Within r2SCAN+rVV10, orthorhombic yttrium chromite (remark: not the ground state; doubtful: the result may have an error that comes from the set-up or the analysis) is found to have an electron effective mass m* of 1.59 m_e.